| Compound | Symmetry | System | Theory | Result |
|---|---|---|---|---|
| MnIr2Al4 | - | (0001)-oriented film, roughly 13 angstroms thick, using the ordered phase's crystallographic axes, outermost aluminum atoms replaced by gallium | r2SCAN meta-GGA | density of states within about 0.2 eV of the Fermi level 0.372 states/eV per atom; spin polarisation near the Fermi level -42.28 %; largest spin moment on one atom 3.530 μB |
| CaLa5 | No. 123 | - | HSE06 hybrid DFT | density of states within about 0.2 eV of the Fermi level 1.239 states/eV per atom |
| ScV2Ga4 | No. 139 | (101) slab, 16.0 Å thick layer | DFT-LDA | density of states within about 0.2 eV of the Fermi level 0.763 states/eV per atom |
| LaSc2Al3 | No. 123 | (110) slab, 7.3 Å thick layer | r2SCAN meta-GGA | density of states within about 0.2 eV of the Fermi level 0.963 states/eV per atom |
| RbMnSe2 | No. 119 | (100) slab, 3.9 Å thick layer | DFT (PBEsol) | density of states within about 0.2 eV of the Fermi level 0.270 states/eV per atom; spin polarisation near the Fermi level 99.96 %; largest spin moment on one atom 3.481 μB |
| Ti7Ni6 | No. 166 | (10-11) slab, 4.1 Å thick layer | HSE06 hybrid DFT | density of states within about 0.2 eV of the Fermi level 0.741 states/eV per atom |
| LaPtRhGe2 | No. 129 | (100) slab, 8.5 Å thick layer | r2SCAN meta-GGA | density of states within about 0.2 eV of the Fermi level 0.620 states/eV per atom |
| In2PAs | No. 123 | - | mBEEF | density of states within about 0.2 eV of the Fermi level 0.511 states/eV per atom; mean Fermi velocity 6.792 10⁵ m/s |